DFT results

* FrSbO3 in R-3, N substituting for O, 1 in 18: DFT (r2SCAN) (remark: doubtful: the cell isn't fully relaxed) net spin moment of the cell 1 μB, largest spin moment on one atom 0.777 μB
* GaIn5As3Sb3 in No. 8, neutral arsenic antisite on the indium site (As_{In}) (site 2 of 5), 36-atom cell: hybrid DFT (HSE06) calculated gap between filled and empty levels 0.000 eV
* Rb2LiCoCl6 in P-3m1, (11-20) surface, 6.8 Å film: vdW-DF3-opt2 calculated smallest direct gap 1.355 eV
* (11-20)-oriented Al2B2P3Sb surface in No. 160, 9.1 Å film: hybrid DFT (HSE06) (remark: doubtful: it includes the strain energy of another functional's geometry) surface energy 0.82 J/m²
* MnHgF6 in No. 148, neutral fluorine self-interstitial (F_{i}), 32-atom cell, from the pure elements: DFT (PBEsol) defect formation energy 1.00 eV
* (110)-oriented Ga2AuLa3 surface in No. 123, 5.3 Å film: rMS-RPBEl calculated band gap 0.00 eV
* Pt2Mg in No. 141, neutral platinum-site vacancy (V_{Pt}) (next to 6 Mg and 6 Pt), 24-atom cell, Mg-rich: MACE-MPA-0 (machine-learned potential) defect formation energy 0.76 eV
* (10-10)-oriented Sn4AuCo surface in No. 166, 7.7 Å film: DFT (PBEsol) surface energy 0.80 J/m²